First-principles data

| formula | case | method | remark | Fermi-referenced Co 2p3/2 XPS binding energy calibrated to a single measured peak [eV] |
|---|---|---|---|---|
| uncovered (0001) face of cobalt | surface Co atom (bonded to H and 9 Co, and to Si of the adsorbate; 0.1 Å above the adsorbate-free surface's top heavy atom; one of 6 alike) beside reacted trisilylamine (split into H8NSi3 (on Co) and H (on Co)), at a coverage of 1.19/nm² | RPBE ΔSCF on r2SCAN+rVV10 geometries | its lab check passed, but had no case like this; its calibration, in a metal, may not carry over; other products may be lower; about the mean of a spin-split line | 778.35 |
| clean CoSi<sub>2</sub>(111) with the surface stacking sequence Si/Co/Si | surface Co atom (bonded to 7 Si, and to P of the adsorbate; 0.4 Å below the adsorbate-free surface's top heavy atom) beside intact adsorbed PH3, at a coverage of 0.91/nm² | RPBE ΔSCF on r2SCAN+rVV10 geometries | its lab check passed, but had no case like this; its calibration, in a metal, may not carry over | 778.65 |